Simulation summary

rhombohedral Li2Sr6SbAsO12 [R-3, no. 148], +1.6% biaxial strain in (11-20), no Poisson relaxation | r2SCAN (remark: doubtful) | harmonic mean of the directional hole effective masses 2.228 m_e
tetragonal ordered SrTi0.5Zr0.5O3 [P4/mmm, no. 123], at the lattice parameters of Ca2TiZrO6 | r2SCAN+rVV10 (remark: doubtful) | harmonic mean of the directional hole effective masses 1.281 m_e